| Compound | Symmetry | System | Method | Result |
|---|---|---|---|---|
| Cd3Te2S | P31m, trigonal | carriers: both | HSE06 hybrid DFT | minimum vertical separation between the two lowest conduction bands near the CBM (HSE06, up to 5 eV) 1.52 eV; HSE06 hole effective mass along the lightest direction 0.25 m₀; HSE06 hole effective mass along the heaviest direction 3.04 m₀; assured hole density-of-states effective mass (HSE06) 0.50 m₀; valence-band N_v*K* at the HSE06 level 1.6; assured hole complexity factor calculated with the HSE06 hybrid functional 1.6 |
| Th3P4 | I-43d, cubic | - | HSE06 hybrid DFT | minimum vertical separation between the two lowest conduction bands near the CBM (HSE06, up to 5 eV) 0.00 eV; limited conduction-band DOS effective mass from HSE06 0.48 m₀ |